| Compound | Case | Theory | Remark | RMS deviation of per-atom initial-state In 3d shifts from their mean [eV] |
|---|---|---|---|---|
| Al$_{2}$O$_{3}$/In-terminated InAs(001) | mean line of the regular In atoms inside the InAs in a stack | PBEsol on HSE06 geometries | one small model of the interface | 0.05 |